Calculated properties

InAl4GaTe3Se3 in #8 by rev-vdW-DF2 => energy of mixing ΔE_mix (reference states: InGa5Te3Se3 and InAl5Te3Se3, both in space group Cm) -2.750 meV atom⁻¹